Calculated properties

* diamond cubic Si, complex of a substitutional As dopant and a substitutional As dopant, in its lowest form at each charge: DD-r2SCAN (remark: the pair may not be bound) (+/0) thermodynamic transition level above the valence band edge 0.84 eV, pressure coefficient of ε(+1/0) − E_V -4 meV/GPa, pressure coefficient of E_C − ε(+1/0) -13 meV/GPa
* MgO (space group Fm-3m), interstitial Cu: HSE06 (remark: a lower state may be missing; a further charge may be stable; this method missed its lab check) max. stable charge state q 2 e, lowest stable defect charge state 0.00 e
* isolated neutral Li–Mn diatomic system, lowest electronic state found, head-on collision, by centre-of-mass energy: scalar-relativistic ωB97M-V (remark: not checked against measurements) r_min(E = 1000 eV) 0.2584 Å, r_min(E = 3000 eV) 0.1469 Å
* amorphous Si3N4 with 4.3 NH2 and 4.3 NH per nm², reaction N-H* + Ru(EtCp)2 → N-Ru(EtCp)* + EtCpH (Ru(EtCp)2 = bis(ethylcyclopentadienyl)ruthenium), 1.16 nm² cell, gas at 10 Pa: transition-state theory on ωB97M-V//r2SCAN+rVV10 (remark: r2SCAN+rVV10 missed its lab check on sticking probabilities; a higher saddle may lie on the way; a lower path may exist; crowded by its periodic images; its edge-sharing tetrahedra may be unusually reactive; one patch of a glass that a learned potential made; the slab has a lower form) log10(net TOF / s⁻¹) at 150 °C, without competing reactions -24.4, log10(net TOF / s⁻¹) at 250 °C, without competing reactions -20.1, log10(net TOF / s⁻¹) at 350 °C, without competing reactions -17.0, log10(net TOF / s⁻¹) at 450 °C, without competing reactions -14.8
* o-HfO2 (space group #29), As-on-Hf substitution: DD-RSH-CAM shortest As–O separation, defect charge +1 1.78 Å, off-center distance of the As dopant, charge state +1 0.28 Å, shortest As–O separation, defect charge -1 1.80 Å, off-center distance of the As dopant, charge state -1 0.41 Å
* monoclinic P21/c Hf0.75Zr0.25O2 with 3.12% cation-site Ba doping and 1.56% of O sites vacant for charge compensation, stress-free, one quasi-random Hf23Zr8BaO63 cell: LDA (remark: not checked against measurements) mean optical dielectric constant 5.06
* SiH3I/HfSi(210) (Si termination, lattice parameters b < c < a): optB88-vdW//rev-vdW-DF2 (remark: the same calculation in rev-vdW-DF2 missed its lab check; some starts fell apart, so it may be short-lived) ΔE_ads (negative for stable adsorption) -1.87 eV, ΔE_form with SiH4, HI and H2 gases as the energy reference -2.54 eV
* B-Nb2O5, Na interstitial defect: DD-RSH-CAM (remark: a lower state may be missing; a further charge may be stable; this method missed its lab check) max. stable charge state q 1 e, lowest stable defect charge state 0.00 e
* isolated Sb adatom on an unsupported 1T-SnSe2 monolayer: r2SCAN+rVV10 (remark: a further charge may be stable) lowest-energy charge state for a mid-gap Fermi level 1 e
* CoSi2 (space group #225), fluorite-type structure, in biaxial tension in (111), equal strains in the plane, free along its normal: RPBE average in-plane true stress at 0.8% biaxial strain 2.47 GPa, average in-plane true stress at 2% biaxial strain 6.03 GPa, average in-plane true stress at 4% biaxial strain 11.5 GPa
* gas-phase reaction Ag(OEt) → Ag + OEt: ωB97M(2)//PBE0-D3(BJ) (remark: not checked against measurements) BDE at 298 K 181.8 kJ mol⁻¹
* Si-O hydrolysis aided by H2NCH2CH2NH2 (aqueous, SiO2 modeled as the cluster Si(OH)2F-OSiH3), 3 further explicit waters, etchant at 1 mol/L, associative path: PBE0-D3(BJ)/SMD//B3LYP-D4 (remark: this method missed its lab check) free energy of activation ΔG_act (25 °C, max. rise from reactants or any prior minimum) 48.4 kJ mol⁻¹, log10(k_Eyring/s⁻¹) per bond at 25 °C with 1 mol/L etchant 4.3
* alpha-GaN, Cu-on-Ga substitution, charge +1, spin 3/2, about C3v symmetry, nucleus: Ga with 4 N at 1.94 to 1.96 Å, 6.37 Å from the atom with the most spin, mean of 6 alike: r2SCAN on HSE06 geometries net unpaired spin inside the atomic Voronoi polyhedron 0.001 electrons
* amorphous InGaZnO_x (In/Ga/Zn molar ratio 2/2/1), O atom (neighbours Ga at 1.89 Å (which has 5 O), Zn at 2.01 Å (5 O), In at 2.07 Å (6 O), In at 2.15 Å (6 O)), defect-free, quenched sample 5: r2SCAN (remark: not checked against measurements; a learned potential made the glass) initial-state O 1s core-level shift (CLS) from the mean O binding energy in the defect-free film 0.29 eV
* low-density a-InGaZnO4 model with ρ = 5.53 g·cm⁻³, Zn atom (bonded to 4 O; 3.22 Å from the defect) at an O vacancy holding one H (charge +1; as H on metal; the missing O was bonded to 2 In and 1 Ga; nearest metals Ga at 2.0 Å, In at 2.1 Å, In at 2.7 Å, Ga at 3.0 Å and Zn at 3.3 Å): LAK on r2SCAN geometries (remark: such values missed their lab check; a learned potential made the glass; the sign means little, as η is near 1) ⁶⁷Zn quadrupole coupling C_Q (eQV_zz/h) -18.2 MHz
* antipolar orthorhombic (Pbca) ZrO2 with In on 6.25% of the cation sites and Ta on 6.25% of the cation sites, stress-free, one quasi-random Zr28In2Ta2O64 cell: LDA (remark: not checked against measurements) shortest cell edge in the pseudocubic setting 4.981 Å, middle pseudocubic lattice parameter 5.028 Å, longest pseudocubic lattice parameter 5.204 Å
* CH2C(O)CC(CH)O adsorbed on the Ir(211) surface: r2SCAN+rVV10//rev-vdW-DF2 (remark: the same calculation in rev-vdW-DF2 missed its lab check) ΔE_form with CH4, H2O and H2 gases as the energy reference 5.44 eV
* TiAl3 (space group I4/mmm), Ta on Al's site, the lowest of the inequivalent sites, rich limits set by the pure elements or spontaneous vacancies, ignoring other compounds: optB86b-vdW on r2SCAN geometries (remark: not checked against measurements) defect formation energy of dissolved Ta, Ti-rich chemical potentials, bulk Ta reference 0.17 eV, defect formation energy of dissolved Ta, Al-rich chemical potentials, bulk Ta reference 0.71 eV
* gas-phase reaction HfCp2Cl2 + SiF(OH)(OSiH3)2 → Hf(OSiF(OSiH3)2)CpCl2 + CpH, second reactant: a molecular model of a silanol beside a fluoride; surface modeled: silica: ωB97X-D3(BJ) change in entropy from reactants to products at 298 K and 1 bar -5.2 J/(mol K), ΔZPE of reaction -4.0 kJ mol⁻¹
* clean silicon (001) 2×1 surface under an equibiaxial in-plane strain of −1.5%, reaction P (second layer) + Si (top layer) → P (top layer) + Si (second layer) (direct exchange between the top two layers; the two bonded atoms swap places directly, with no adatom or vacancy to help), 2.29 nm² cell: transition-state theory on rev-vdW-DF2//r2SCAN+rVV10 (remark: not checked against measurements; a higher saddle may lie on the way; its electronic state is in doubt) decadic logarithm of the kinetic constant for passing over the barrier, k in s⁻¹, at 400 °C 4.2, decadic logarithm of the kinetic constant for passing over the barrier, k in s⁻¹, at 600 °C 6.3, decadic logarithm of the kinetic constant for passing over the barrier, k in s⁻¹, at 800 °C 7.6, decadic logarithm of the kinetic constant for passing over the barrier, k in s⁻¹, at 1000 °C 8.5
* amorphous InGaZnO_x (In/Ga/Zn molar ratio 2/3/1), O atom (bonded to 2 In and 1 Ga; 3.30 Å from the defect) at an O vacancy (charge 0; the missing O was bonded to 1 In and 3 Ga; nearest metals In at 1.8 Å, Ga at 2.0 Å, Ga at 2.3 Å, Ga at 2.3 Å and Zn at 3.5 Å): r2SCAN (remark: not checked against measurements; a learned potential made the glass; with the core hole its sign may differ) initial-state O 1s core-level shift (CLS) from the mean O binding energy in the defect-free film -0.11 eV, initial-state ΔBE(O 1s) vs. the same atom without the defect -0.06 eV
* NiSi2P3 (space group #44), r2SCAN structure, axes a < c < b: PBEsol + Boltzmann transport with a constant mean free path (remark: the same calculation in r2SCAN missed its lab check; so anisotropic that a polycrystal's value can lie far from the mean) apparent carrier concentration from the magnitude of the mean Hall coefficient at 295 K 0.376 ×10²² cm⁻³, Hall mobility per nm of mean free path at 295 K 5.04 cm²/(V s)
* amorphous InGaZnO_x (In/Ga/Zn molar ratio 1/2/1), In atom (neighbours O at 2.19, 2.19, 2.22, 2.25 and 2.31 Å; H at 1.75 Å; nearest metal Zn at 2.94 Å; 1.75 Å from the defect) at interstitial H (charge -1; as H on metal; nearest metals In at 1.8 Å, Ga at 2.2 Å, Ga at 2.7 Å, Zn at 3.1 Å and In at 3.1 Å): HSE06 on r2SCAN geometries (remark: such values missed their lab check, which had only other elements; a learned potential made the glass; usually not the lowest form at this charge) ¹¹⁵In quadrupole coupling C_Q (eQV_zz/h) -340 MHz, η (EFG) 0.20
* reaction CHCHC* → C2H2* + C* on Si-terminated hexagonal MoSi2(10-11): optB88-vdW//rev-vdW-DF2 (remark: not checked against measurements) Δ_rE for separately adsorbed species 0.22 eV
* amorphous In-Ga-Zn oxide (In:Ga:Zn = 1:3:2), Zn atom (with a share of the trapped electrons; neighbours O at 1.95, 2.08 and 2.08 Å; nearest metal Ga at 2.38 Å; 2.48 Å from the defect) at interstitial H (charge -1; as a hydroxyl; nearest metals Zn at 2.4 Å, Zn at 2.5 Å, Ga at 2.5 Å, Zn at 2.8 Å and In at 3.1 Å): LAK on r2SCAN geometries (remark: such values missed their lab check; a learned potential made the glass; metals trap two of the electrons, and in HSE06 such forms are almost never as stable as charge +1; includes a lasting rearrangement of the glass) ⁶⁷Zn quadrupole coupling C_Q (eQV_zz/h) 35.9 MHz, η (EFG) 0.12
* overall reaction W(CH3)6(g) + 4 SiH3Cl(g) = WSi2(s) + 2 SiCl2(g) + 6 H2(g) + 6 CH3(g): ωB97M-V with measured sublimation enthalpies and rev-vdW-DF2's formation energy of the solid (remark: this method missed its lab check) change in enthalpy on reaction, ΔH, at 298 K 7.81 eV
* reaction MoO(OH)2⁺(g) → MoO(OH)(g) + OH⁺(g): ωB97M-V//ωB97X-D3(BJ) (remark: not checked against measurements) energy of dissociation at 0 K 9.37 eV
* the reaction 2 Ni(acac)2(g) + SiCl4(g) + 4 H2(g) → Ni2Si(s) + 4 CH3C(O)CHCCH2(g) + 4 HCl(g) + 4 H2O(g), acac: acetylacetonate: optB88-vdW//rev-vdW-DF2 (remark: this method missed its lab check, putting depositions too far uphill) electronic energy of reaction 8.69 eV, Gibbs free energy of reaction at 200 °C and 1 bar partial pressure of each gas 3.71 eV, Gibbs free energy of reaction at 300 °C and 1 bar partial pressure of each gas 2.70 eV, Gibbs free energy of reaction at 400 °C and 1 bar partial pressure of each gas 1.70 eV
* low-density SiO2 glass, one He atom, at one cell's bottleneck, centred 2.83 Å from the nearest atom of the undisturbed glass, closest contact He to O 2.85 Å: transition-state theory on r2SCAN+rVV10 (remark: not checked against measurements; the glass is a bond-switching model; may be far too high, as there is hardly a barrier; what the saddle joins is unconfirmed; uncertain by an order of magnitude or more; a real film may be far more permeable) log10 of that cell's dilute-gas permeability in mol/(m s Pa) at 25 °C -12.0, log10 of that cell's dilute-gas permeability in mol/(m s Pa) at 200 °C -12.1, log10 of that cell's dilute-gas permeability in mol/(m s Pa) at 400 °C -12.0, log10 of that cell's dilute-gas permeability in mol/(m s Pa) at 900 °C -12.0
* amorphous TiO2 with 4.1×10¹⁴ OH/cm², reaction O-H* + Ru(tmm)(CO)3 → O-Ru(CO)3(tmm·H)* (Ru(tmm)(CO)3 = tricarbonyl(trimethylenemethane)ruthenium) at a full inhibitor layer of (dimethylamino)trimethylsilane (bound by SiMe3(NMe2) + H* → SiC3H9* + C2H7N; 3.4 per nm²), less one molecule per cell,, 1.46 nm² cell: r2SCAN+rVV10 (remark: not checked against measurements; one patch of a glass that a learned potential made) apparent activation energy relative to the separated reactants 0.10 eV, E_a from the adsorbed state 0.70 eV, shift of the transition-state energy by the inhibitor, inhibited less uninhibited surface, each at its best site -0.19 eV, final-state energy with products adsorbed, relative to reactants at infinite separation -0.87 eV
* reaction [CrCl4(H2O)2]⁻ + Cl⁻ ⇌ [CrCl5(H2O)]²⁻ + H2O in aqueous solution: ωB97M-V/SMD//B3LYP-D4 with 12 explicit outer waters (remark: this method missed its lab check; the method's mean absolute error on like measurements is 1.8 log units) lg K for complex formation at 25 °C -7.9, Δ_rG° at 25 °C 45.0 kJ mol⁻¹
* reaction TiH(N(CH3)2)2Cl* → Ti(N(CH3)2)2Cl* + H* on Al-terminated γ-TiAl(110): rev-vdW-DF2 (remark: this method puts whole depositions too far uphill) Δ_rE for separately adsorbed species -0.09 eV